{"compound": "TiSi2O6", "space_group": "#21", "system": "biaxially strained by +2.4% in the (100) plane, cell otherwise fixed", "method": "DFT (LDA)", "remark": "doubtful", "energy relative to the unstrained structure [meV per atom]": 13.04}
{"compound": "24R-SiC", "space_group": "R3m", "system": "+0.75% uniaxial strain along [0001]", "method": "PET-MAD-S 1.6 (machine-learned potential)", "energy relative to the unstrained structure [meV per atom]": 0.812, "uniaxial stress σ (positive in tension) [GPa]": 3.496}
{"compound": "vacancy-ordered double perovskite Rb2SnBr6", "system": "(001)-plane biaxial strain: -1.5%", "method": "CHGNet 0.3.0+D3(BJ) (machine-learned potential)", "energy relative to the unstrained structure [meV per atom]": 0.622, "direction-averaged in-plane stress σ_ip (positive for tension) [GPa]": -0.193}
{"compound": "ordered W0.25Mo0.75S0.5Se1.5", "space_group": "#8", "system": "biaxially strained by -4.5% in the (100) plane, cell otherwise fixed", "method": "PET-MAD-S 1.6+D3(BJ) (machine-learned potential)", "energy relative to the unstrained structure [meV per atom]": 60.23, "direction-averaged in-plane stress σ_ip (positive for tension) [GPa]": -11.32}
{"compound": "Sr2MnCoO6", "space_group": "#123", "system": "(100)-plane biaxial strain: -0.8%", "method": "MACE-MPA-0 (machine-learned potential)", "energy relative to the unstrained structure [meV per atom]": 0.776, "direction-averaged in-plane stress σ_ip (positive for tension) [GPa]": -1.327}
{"compound": "Ni6TlAlN2", "space_group": "#123", "system": "(001)-plane biaxial strain: +2.25%", "method": "MACE-MPA-0 (machine-learned potential)", "energy relative to the unstrained structure [meV per atom]": 8.383, "direction-averaged in-plane stress σ_ip (positive for tension) [GPa]": 5.104}
{"compound": "TiPt2NiSi4", "space_group": "Pm", "system": "+0.8% biaxial strain in the (010) plane", "method": "PET-OMat-S (machine-learned potential)", "energy relative to the unstrained structure [meV per atom]": 0.681, "direction-averaged in-plane stress σ_ip (positive for tension) [GPa]": 0.902}
{"compound": "Ba2ZrSi2O8", "space_group": "#100", "system": "(001)-plane biaxial strain: +3%", "method": "DFT-PBE", "energy relative to the unstrained structure [meV per atom]": 16.61, "direction-averaged in-plane stress σ_ip (positive for tension) [GPa]": 5.636}
{"compound": "ordered MoSSe0.5Te0.5", "space_group": "#156", "system": "(0001)-plane biaxial strain: +1%", "method": "rVV10", "energy relative to the unstrained structure [meV per atom]": 2.618, "direction-averaged in-plane stress σ_ip (positive for tension) [GPa]": 1.957}
{"compound": "GaS", "space_group": "#166", "system": "uniaxially strained by -3% along [1-100], zero transverse strain", "method": "rev-vdW-DF2", "remark": "doubtful: it includes the strain energy of another functional's geometry", "energy relative to the unstrained structure [meV per atom]": 6.918}
{"compound": "MnFe5Ni6", "space_group": "#123", "system": "(001)-plane biaxial strain: -2%", "method": "MACE-MPA-0 (machine-learned potential)", "energy relative to the unstrained structure [meV per atom]": 7.189, "direction-averaged in-plane stress σ_ip (positive for tension) [GPa]": -5.252}
{"compound": "CaRh2O4", "space_group": "#227", "system": "sheared by +1.5% between the [001] and [110] axes", "method": "DFT-PBE", "energy relative to the unstrained structure [meV per atom]": 0.514, "stress in shear [GPa]": 0.894}
{"compound": "SiO2", "space_group": "#40", "system": "(100)-plane biaxial strain: -2%", "method": "non-SCC DFTB (tight binding)", "energy relative to the unstrained structure [meV per atom]": 2.424, "direction-averaged in-plane stress σ_ip (positive for tension) [GPa]": -1.368}
{"compound": "SiC4", "space_group": "#160", "system": "(0001)-plane biaxial strain: -2%", "method": "MACE-MPA-0 (machine-learned potential)", "energy relative to the unstrained structure [meV per atom]": 13.06, "direction-averaged in-plane stress σ_ip (positive for tension) [GPa]": -13.83}
{"compound": "HfZrSe4", "space_group": "C2/m", "system": "+1% biaxial strain in the (100) plane", "method": "rev-vdW-DF2", "energy relative to the unstrained structure [meV per atom]": 2.113, "direction-averaged in-plane stress σ_ip (positive for tension) [GPa]": 1.306}
{"compound": "wolframite-type ZnWO4", "system": "[100] axis strained uniaxially by +1.5%", "method": "MACE-MPA-0 (machine-learned potential)", "energy relative to the unstrained structure [meV per atom]": 1.072, "uniaxial stress σ (positive in tension) [GPa]": 1.977}
{"compound": "LaLuAl2O6", "space_group": "#44", "system": "(100)-plane biaxial strain: -0.5%", "method": "MACE-MPA-0 (machine-learned potential)", "energy relative to the unstrained structure [meV per atom]": 0.695, "direction-averaged in-plane stress σ_ip (positive for tension) [GPa]": -2.100}
{"compound": "ordered Hf0.25Zr0.5Ti0.25N", "space_group": "#25", "system": "(001)-plane biaxial strain: +3%", "method": "MACE-MPA-0 (machine-learned potential)", "energy relative to the unstrained structure [meV per atom]": 28.59, "direction-averaged in-plane stress σ_ip (positive for tension) [GPa]": 12.82}
{"compound": "TaW6Mo", "space_group": "#10", "system": "(001)-plane biaxial strain: -2%", "method": "EAM (force field)", "energy relative to the unstrained structure [meV per atom]": 21.32, "direction-averaged in-plane stress σ_ip (positive for tension) [GPa]": -10.84}
{"compound": "β-NaS", "system": "(0001)-plane biaxial strain: +1%", "method": "DFT-PBEsol", "energy relative to the unstrained structure [meV per atom]": 0.981, "direction-averaged in-plane stress σ_ip (positive for tension) [GPa]": 0.724}
{"compound": "Si3Ge5", "space_group": "Pmm2", "system": "-0.75% biaxial strain in the (100) plane", "method": "GFN1-xTB (tight binding)", "energy relative to the unstrained structure [meV per atom]": 1.178, "direction-averaged in-plane stress σ_ip (positive for tension) [GPa]": -1.075}
{"compound": "wurtzite CuCl", "system": "biaxially strained by +2% in the (0001) plane, cell otherwise fixed", "method": "GFN1-xTB (tight binding)", "energy relative to the unstrained structure [meV per atom]": 6.452, "direction-averaged in-plane stress σ_ip (positive for tension) [GPa]": 2.381}
{"compound": "ordered CrP0.5As0.5", "space_group": "#31", "system": "[010] axis strained uniaxially by +3%", "method": "MACE-MPA-0 (machine-learned potential)", "energy relative to the unstrained structure [meV per atom]": 6.810, "uniaxial stress σ (positive in tension) [GPa]": 5.257}
{"compound": "Ca3Pb", "space_group": "Pm-3m", "system": "-2% biaxial strain in the (110) plane", "method": "PET-OMat-S (machine-learned potential)", "energy relative to the unstrained structure [meV per atom]": 4.838, "direction-averaged in-plane stress σ_ip (positive for tension) [GPa]": -1.215}
{"compound": "MnCoPd3Ni3", "space_group": "P-4m2", "system": "+2% uniaxial strain along [001]", "method": "SevenNet-l3i5 (machine-learned potential)", "energy relative to the unstrained structure [meV per atom]": 1.840, "uniaxial stress σ (positive in tension) [GPa]": 2.332}
{"compound": "ordered Mg0.2Hg0.6Zn0.2Te", "space_group": "#44", "system": "biaxially strained by +1.5% in the (100) plane, cell otherwise fixed", "method": "PET-OMAD-S (machine-learned potential)", "energy relative to the unstrained structure [meV per atom]": 4.140, "direction-averaged in-plane stress σ_ip (positive for tension) [GPa]": 1.292}
{"compound": "Y3Sc2AlN6", "space_group": "P3m1", "system": "+2.4% uniaxial strain along [11-20], other dimensions held", "method": "DFT-PBE", "energy relative to the unstrained structure [meV per atom]": 6.984, "uniaxial stress σ (positive in tension) [GPa]": 7.301}
{"compound": "ordered GaP0.5As0.25Sb0.25", "space_group": "#38", "system": "[100] axis strained uniaxially by +3%", "method": "DFT (r2SCAN)", "energy relative to the unstrained structure [meV per atom]": 7.345, "uniaxial stress σ (positive in tension) [GPa]": 3.373}
{"compound": "ReSSe", "space_group": "#2", "system": "(001)-plane biaxial strain: +1%", "method": "PET-OMat-S+D3(BJ) (machine-learned potential)", "energy relative to the unstrained structure [meV per atom]": 3.168, "direction-averaged in-plane stress σ_ip (positive for tension) [GPa]": 2.649}
{"compound": "ordered Ga0.5Al0.5As", "space_group": "#156", "system": "(0001)-plane biaxial strain: -2%", "method": "SevenNet-0+D3(BJ) (machine-learned potential)", "energy relative to the unstrained structure [meV per atom]": 7.697, "direction-averaged in-plane stress σ_ip (positive for tension) [GPa]": -2.728}
{"compound": "TiO2(B)", "space_group": "C2/m", "system": "-1% uniaxial strain along [010]", "method": "PET-OMat-S (machine-learned potential)", "energy relative to the unstrained structure [meV per atom]": 0.881, "uniaxial stress σ (positive in tension) [GPa]": -2.292}
{"compound": "paraelectric hexagonal YMnO3", "system": "(10-10)-plane biaxial strain: -1%", "method": "PET-OMat-S (machine-learned potential)", "energy relative to the unstrained structure [meV per atom]": 1.988, "direction-averaged in-plane stress σ_ip (positive for tension) [GPa]": -2.483}